Simulation summary

When Fr2ZrH6 [No. 164] is calculated with GGA-PBEsol, the K_0 is 14 GPa.